Y2O3 (bixbyite), (111) surface, no adsorbates, ligand transfer O* + SOCl2 → O-SOCl* + Cl*, which hands Cl to a top Y atom (originally bonded to 5 O), A = 1.94 nm² per surface cell by r2SCAN+rVV10 => Cl-Y distance at the transition state (a bond that the reaction forms) 2.74 Å, S-O distance at the transition state (a bond that the reaction forms) 1.69 Å, S-Cl distance at the transition state (a bond that the reaction breaks) 2.52 Å, lower bound on the transition state's imaginary frequency 90 cm-1